First-principles data

When Mo 2-mer on clean Si(100) reconstructed p(2×2) with buckled dimers (lowest form found, unreacted with the surface) is calculated with r2SCAN+rVV10 (remark: this method missed its lab check; may include a change of the surface itself; the intact adatom is only metastable; rests on an intact structure that is metastable against reacting with the surface), the per-atom dissociation energy of the supported cluster into isolated adatoms is 0.46 eV and the energy required to detach a single atom from the cluster onto the bare surface as an isolated adatom is 0.92 eV. When Pd_4 cluster on bare TaN(100) with a distorted cubic structure of the substrate (lowest form found, unreacted with the surface) is calculated with RPBE (remark: the same calculation in r2SCAN+rVV10 missed its lab check; a soft, vacancy-free slab, unlike the real crystal), the per-atom dissociation energy of the supported cluster into isolated adatoms is 0.31 eV, the energy required to detach a single atom from the cluster onto the bare surface as an isolated adatom is 0.52 eV, the per-atom atomisation energy of the adsorbed cluster into gas-phase atoms, leaving the clean slab is 2.71 eV and the fragmentation energy into adsorbed clusters of 2 and 2 atoms is 0.49 eV. We ran DFT-PBEsol on a 2-atom Rh cluster on Al(111) (lowest form found, including any reaction with the surface) (remark: the same calculation in r2SCAN+rVV10 missed its lab check; it reacts with the surface, and a lower structure may well be missing) and found that its per-atom dissociation energy of the supported cluster into isolated adatoms is 0.18 eV. We ran RPBE on a 6-atom Fe cluster on TiN(111) terminated by a complete O layer at the positions of the next N layer (lowest form found, unreacted with the surface) (remark: the same calculation in r2SCAN+rVV10 missed its lab check; an idealized termination) and found that its per-atom dissociation energy of the supported cluster into isolated adatoms is 0.41 eV, its ΔE per atom relative to bulk metal is 1.56 eV, its per-atom atomisation energy of the adsorbed cluster into gas-phase atoms, leaving the clean slab is 2.71 eV and its fragmentation energy into adsorbed clusters of 4 and 2 atoms is 1.91 eV. When a 2-atom Nb cluster on bare Ge(100), with buckled dimers (p(2×2)) (lowest form found, unreacted with the surface) is calculated with rev-vdW-DF2 (remark: the same calculation in r2SCAN+rVV10 missed its lab check; may include a change of the surface itself; rests on an intact structure that is metastable against reacting with the surface), the per-atom dissociation energy of the supported cluster into isolated adatoms is -0.14 eV, the energy required to detach a single atom from the cluster onto the bare surface as an isolated adatom is -0.28 eV and the ΔE per atom relative to bulk metal is 1.36 eV. We ran r2SCAN+rVV10 on a 4-atom In cluster on the hydroxylated m-HfO2 (-111) surface, with terminal and bridging OH coverages of 2.3 and 2.3 nm⁻² (lowest form found, unreacted with the surface) (remark: this method missed its lab check) and found that its per-atom dissociation energy of the supported cluster into isolated adatoms is 0.25 eV, its energy required to detach a single atom from the cluster onto the bare surface as an isolated adatom is 0.36 eV, its per-atom atomisation energy of the adsorbed cluster into gas-phase atoms, leaving the clean slab is 1.86 eV and its fragmentation energy into adsorbed clusters of 2 and 2 atoms is 0.52 eV.